Simulation summary

Crystal; Symmetry; Case; Functional; Remark; Result
near-interface H interstitial in Si3N4/Si(111); -; 3.1 Å into the amorphous Si3N4 from interface 2, bonded to 2 Si at charge +1, bonded to 1 Si at charge -1; TASK; "one site in one model; one charge is only metastable; includes a wider rearrangement of the stack; the H stays a proton, with its electrons on the stack's own atoms; not converged with the cell's size; the same calculation in HSE06 missed its lab check"; defect level (+1/0) above EV of silicon 1.59 eV
second transition state in the aqueous cleavage of the Si-C bond of Si(OH)3-C6H5 (a cluster model of a low-k film, as made or after a plasma) by HF2⁻; -; "3 further explicit waters, etchant at 1 mol/L, associative path; at this point: Si-C breaks and H transfer"; ωB97M-V/SMD//B3LYP-D4; -; "Si–C(leaving group) Wiberg bond index 0.39; intrinsic atomic orbital partial charge on the central silicon atom 1.86 e; intrinsic atomic orbital (IAO) charge of the departing carbon -0.47 e"
atomic I adsorbed on Co/Si-terminated CoSi(100) precovered with 3.2 Me-amd per nm²; -; 1.56 nm² cell, Me-amd: N,N'-dimethylacetamidinate; r2SCAN+rVV10//rev-vdW-DF2; "the same calculation in rev-vdW-DF2 missed its lab check on clean surfaces; the layer has a lower arrangement that the search missed; the slab's lower magnetic state isn't used; the clean surface's cell may differ in width"; weakening of adsorption relative to the clean surface (positive if weaker) 0.04 eV
clean Co(0001); -; "reaction NMe2* + H* → HNMe2 (ligand's removal by adsorbed hydrogen; following HNMe2 → NMe2* + H*), 0.84 nm² cell"; r2SCAN+rVV10; -; "QTAIM (Bader) charge of the reacting N atom at the transition state -1.03 e; QTAIM (Bader) charge of the reacting H atom at the transition state 0.04 e"
amorphous ternary oxide containing gallium and zinc in a mole ratio of 5 to 1; -; "O atom (bonded to 2 Ga and 1 Zn; 3.57 Å from the defect) at interstitial H (charge -1; as a hydroxyl; nearest metals Ga at 2.3 Å, Zn at 2.4 Å, Ga at 2.6 Å, Ga at 3.1 Å and Zn at 3.2 Å)"; HSE06 on r2SCAN geometries; "such values missed their lab check; a learned potential made the glass; metals trap two of the electrons; the sign means little, as η is near 1"; ¹⁷O NMR quadrupolar coupling parameter C_Q 4.93 MHz
amorphous InGaZnO_x (In/Ga/Zn molar ratio 4/1/1); -; O atom (bonded to 2 In and 1 Ga at 1.82 to 2.14 Å), defect-free, quenched sample 5; r2SCAN; "such values missed their lab check; a learned potential made the glass; the sign means little, as η is near 1"; "¹⁷O NMR quadrupolar coupling parameter C_Q -4.72 MHz; quadrupole asymmetry parameter η 0.99"
wurtzite ZnO(10-10) fluorinated to 11.9 F/nm²; -; "Cl atom (in Cl2HSi; bonded to Si; Cl-Si 2.03 Å) of reacted SiHCl3 (split into Cl2HSi (on O) and Cl (on Zn)), coverage 0.75 per nm²"; r2SCAN ΔSCF on r2SCAN+rVV10 geometries; "its lab check passed, but had no case like this; the surface is metastable, as it has a lower form; other products may be lower"; Cl 2p3/2 binding energy (referenced to the vacuum level of the adsorbate-free surface, calibrated to one measured line) 206.70 eV
amorphous SiO2 bearing 4.1 silicon-bound CH3 groups per square nanometer; -; "C atom (in a molecule with no bond to the surface; bonded to 3 H and N; one of 4 alike) of intact adsorbed Zr(NEtMe)4, coverage 0.69 per nm²"; PBEsol ΔSCF on r2SCAN+rVV10 geometries; "not checked against measurements; one small patch, and a learned potential made the glass"; C 1s CLS relative to gas-phase Zr(NEtMe)4 reference (C bonded to 3 H and N, mean over 4 atoms) -0.74 eV
zinc-blende GaAs; F-43m; Te on As's site next to a vacancy of As, charge +2; r2SCAN; -; "q_Bader(Ga) for one atom 4.5 Å from the defect center 0.65 e; average partial charge from Bader analysis of 2 arsenic atoms 5.2 Å away from the defect center -0.65 e; q_Bader(As) for one atom 5.3 Å from the defect center -0.65 e; q_Bader(As) for one atom 5.7 Å from the defect center -0.64 e"
bond scission of adsorbed CH3CH2CH2 that gives CH3CHCH2* and H* on rhodium (100); -; -; r2SCAN+rVV10//rev-vdW-DF2; the same calculation in rev-vdW-DF2 missed its lab check; transition-state energy relative to the adsorbed reactant 0.27 eV
BH_ads on platinum (111); -; -; rev-vdW-DF2; -; "total net Bader charge summed over the adsorbate atoms 0.50 e; adsorbate-induced work function change, one adsorbate per 1.29 nm² -0.04 eV; highest-frequency harmonic mode of the adsorbate 2540 cm-1"
cubic rhodium aluminide; Pm-3m, cubic; point defect Os_Rh; RPBE on r2SCAN geometries; not checked against measurements; solution energy of Os relative to bulk Os and bulk Rh 1.01 eV
amorphous InGaZnO_x (In/Ga/Zn molar ratio 5/1/6); -; O atom (neighbours Ga at 1.82 Å (which has 5 O), Zn at 1.94 Å (4 O), In at 2.10 Å (6 O)), defect-free, quenched sample 6; LAK ΔSCF on r2SCAN geometries; "not checked against measurements; a learned potential made the glass"; XPS chemical shift ΔEb of the O 1s level relative to its mean in the defect-free film 0.01 eV
a free-standing (101) film of 6 cation layers cut from tetragonal (P42/nmc) ZrO2; -; indexed on a 3.6 × 3.6 × 5.2 Å cell, 1×2 cell, bare, doped with 2 La for Zr and 1 O vacancy per 91 Å² cell, dopants in the second cation layer; PBEsol on r2SCAN+rVV10 geometries; not checked against measurements; "La solution energy with hexagonal La2O3 as reactant and monoclinic ZrO2 as product -0.457 eV per La; Δ(E_vac,near − E_vac,far) on doping (faces near to and far from the dopants) -0.78 eV"
hexagonal La2O3; P-3m1; Hf on La's site next to Zr on La's site, charge +1, spin 1/2, about Cs symmetry, nucleus: La with 7 O at 2.38 to 2.89 Å, 3.49 Å from the atom with the most spin, mean of 2 alike; DD-PBE0 on HSE06 geometries; "this charge is never the stable one; the isotropic part lacks core polarization"; "A_iso(¹³⁹La) 20.6 MHz; anisotropic ¹³⁹La hyperfine coupling constant b (A∥ = a + 2b) 6.06 MHz"
bare W(110); -; band of the symmetric W-O stretch of O bonded to C and two W (one mode per cell) at the reacting site after the step Ru(dmbd)(CO)3 → Ru(dmbd)(CO)2* + CO* (dmbd = 2,3-dimethylbutadiene), 1.1 nm² cell; rev-vdW-DF2; the product may have lower forms; ⟨d⟩ of the stretching bonds 2.170 angstrom
substitutional Au on the Zr site in amorphous Zr41Si11N48; -; mean over sites; PBEsol on r2SCAN geometries; "not checked against measurements; a learned potential made the glass"; E_sub (vs. bulk Au and bulk Zr) 3.90 eV
tetragonal tin(II) oxide; -; point defect Ga_Sn; DD-RSH-CAM; "an unsure finite-size correction; may be too deep; a charge may not be stable; the host's gap may be too wide; a less sure level; this method missed its lab check"; donor level (+1/0) above Ev 0.09 eV
a 6-layer stack of WS2 in AbA BcB CaC BcB AbA BcB stacking; -; sites lettered from the bottom, anions in capitals; r2SCAN+rVV10; -; "vertical distance between the adjacent surface atomic planes of layers 1 and 2, counted from the bottom 3.131 angstrom; vertical distance between the adjacent surface atomic planes of layers 2 and 3, counted from the bottom 3.120 angstrom; vertical distance between the adjacent surface atomic planes of layers 3 and 4, counted from the bottom 3.118 angstrom; vertical distance between the adjacent surface atomic planes of layers 4 and 5, counted from the bottom 3.120 angstrom; vertical distance between the adjacent surface atomic planes of layers 5 and 6, counted from the bottom 3.131 angstrom"
Me-amd⁺ (rearranged) + Pd(OH) + 2 e⁻ dissociative-ionization channel of e⁻ + Pd(OH)(Me-amd) in the gas phase; -; Me-amd: N,N'-dimethylacetamidinato; B2GP-PLYP-D3(BJ)//ωB97X-D3(BJ); not checked against measurements; thermochemical threshold Eth(0 K) 11.12 eV
zinc blende gallium monophosphide; -; Mg_Ga-N_P complex, charge -1, C3v symmetry; r2SCAN; -; "⟨d(N–Ga)⟩ (defect N, 3 neighbors, 64-site cell, 1 k-point) 2.014 angstrom; Mg-N bond distance at the defect in the 64-site cell with one k-point 2.112 angstrom; net integrated spin magnetization 0 μB"
GaAs (F-43m) with B on 3.12% of the Ga sites (6.9×10²⁰ cm⁻³); -; periodic array of neutral dopants, at the undoped r2SCAN lattice, no spin-orbit coupling; TASK on r2SCAN geometries; the same calculation in HSE06 missed its lab check; theoretical doped-minus-undoped band gap difference using the host-like band edges -0.156 eV
clean Al(111); -; ordered monolayer of the carboxylic acid C12H22O2 (R-COOH → RCOO* + ½ H2, R = undec-10-enyl); r2SCAN+rVV10 on rev-vdW-DF2 geometries; this kind of calculation missed its lab check; energetically most favorable coverage on a per-molecule basis (out of 3.63, 4.15 and 4.84) 4.15 molecules/nm²
IrCl3 on the (111) surface of iridium precovered with 4.8 C2H5 species per nm²; -; 1.03 nm² cell; r2SCAN+rVV10//rev-vdW-DF2; "the same calculation in rev-vdW-DF2 missed its lab check on clean surfaces; it may split as it lands"; weakening of adsorption relative to the clean surface (positive if weaker) 0.92 eV